Calculated properties

Calculations on Al4In2P3As3 [Cm, monoclinic] with DFT-r2SCAN yield a mass per unit volume of 3.893 g/cm3, an avg. NN distance rNN of 2.430 Å, a unit-cell edge length a of 21.00 Å, a b-axis length of 4.034 Å, a c-axis length of 6.994 Å and a β (conventional cell) of 109.4 degrees.
With DFT-PBEsol, we obtain for TiMoW2Fe8 [P3m1] (remark: doubtful: it includes the strain energy of another functional's geometry) a formation energy of -0.04 eV/atom.
With DFT-PBE, we obtain for a sheet of Y4C4IBr3 (remark: doubtful: it includes the strain energy of another functional's geometry) a ΔE_mix vs. isostructural 2D YCI and 2D YCBr of 0.845 meV per atom.
With DFT-r2SCAN, we obtain for a (11-20)-oriented surface of Al2NP [P3m1, trigonal] (6.9 Å thick film) a computed smallest direct gap of 1.989 eV.